Computed values

O2 adsorbed on bare ZrN(100) (coverage 0.73 per nm², intact) was studied in rev-vdW-DF2, where its shortest O_ads–Zr_surf bond distance equals 2.06 angstrom.